Simulation summary

(010)-oriented MgBaF4 surface [No. 63], 7.2 Å thick; DFT (PBEsol); ionization energy: 8.29 eV
Ag2SnTe3 [Cmc21], (100) surface, 6.7 Å film; HISS; ionization energy: 5.93 eV